- Hf4C2AsS (space group P-6m2, No. 187): TPSS average DOS within approximately ±0.2 eV of the Fermi level 0.336 states/eV per atom
- Ti3V2N4 (space group C2/m), at 16 GPa: DFT (PBEsol) volume 9 Å3/atom
- Sn2Te2Se (space group Cmc21), -2.25% uniaxial strain along [100]: DFT (PBEsol) average DOS within approximately ±0.2 eV of the Fermi level 0.467 states/eV per atom, energy relative to the unstrained structure 1.060 meV/atom, uniaxial stress (tension positive) -0.620 GPa
- calcium ruthenium trioxide (space group P63/mmc, No. 194): HSE06 hybrid DFT theoretical band gap E_g 0.0 eV; vs experiment: CaRuO3 (Pnma): band gap 0 eV (a metal, no gap)
- Pb2SiGe2 (space group Cm, No. 8), -1% uniaxial strain along [100]: DFT (PBEsol) energy relative to the unstrained structure 0.688 meV/atom, uniaxial stress (tension positive) -0.715 GPa
- Ti2AlAuO6 (space group P4/mmm, No. 123), at 12 GPa: DFT (PBEsol) volume 10 Å3/atom
- beryllium monoxide (space group P42/mnm, No. 136): DFT-LDA CBM effective mass 0.61 mₑ
- wurtzite zinc polonide: r2SCAN meta-GGA isotropic shear modulus μ (Hill approximation) 18.95 GPa, E_Hill 49.38 GPa, energy relative to zinc blende 8.72 meV/atom, Poisson's ratio from the Hill-averaged bulk and shear moduli 0.303, longitudinal wave speed c_L in a polycrystal 3.053 km s⁻¹
- Fe2Ba2CuN3 (space group C2/c, No. 15): MACE-MPA-0 (machine-learned potential) bulk elastic modulus 62 GPa
- Au3Li2Gd (space group P4/mmm, No. 123): SevenNet-l3i5 (machine-learned potential) elastic stiffness coefficient c44 27.34 GPa, Poisson's ratio from the Hill-averaged bulk and shear moduli 0.350, longitudinal wave speed c_L in a polycrystal 2.735 km s⁻¹, transverse elastic wave velocity in the polycrystal 1.312 km s⁻¹, Debye temperature Θ_D from the average sound velocity 165.0 K
- LaSmRh4Si4 (space group Cmmm), -0.5% biaxial strain in the (010) plane: HSE06 hybrid DFT (remark: doubtful) average DOS within approximately ±0.2 eV of the Fermi level 0.329 states/eV per atom, spin polarization near the Fermi level 0.12 %
- V2Pd3Pt3 (space group Fmmm): MACE-MPA-0 (machine-learned potential) isotropic shear modulus μ (Hill approximation) 104.4 GPa, E_Hill 269.2 GPa, Poisson's ratio from the Hill-averaged bulk and shear moduli 0.289, longitudinal wave speed c_L in a polycrystal 5.026 km s⁻¹, transverse elastic wave velocity in the polycrystal 2.738 km s⁻¹, Debye temperature Θ_D from the average sound velocity 368.7 K
- InScNa2Cl6 (space group R3, No. 146), +2.25% uniaxial strain along [1-100]: HSEsol theoretical E_g^dir 3.676 eV
- Y3In2N5 (space group Immm): DFT (PBEsol) Debye temperature Θ_D from the average sound velocity 535.8 K
- Hg2KF5 (space group Immm, No. 71): DSH theoretical band gap E_g 5.2 eV
- MnFe2 (space group P-3m1, No. 164): DFT-LDA MAE per unit volume (positive for easy-axis anisotropy) 0.195 MJ/m³, orbital magnetic moment μ_L of the most magnetic species 0.043 μ_B, Poisson's ratio from the Hill-averaged bulk and shear moduli 0.325, longitudinal wave speed c_L in a polycrystal 6.571 km s⁻¹, transverse elastic wave velocity in the polycrystal 3.342 km s⁻¹, Debye temperature Θ_D from the average sound velocity 513.1 K